Simulation summary

At the DD-RSH-CAM level, interstitial P in beta-MoSi2 (space group P6222) shows a shortest P–Si separation, defect charge +1 of 2.04 Å.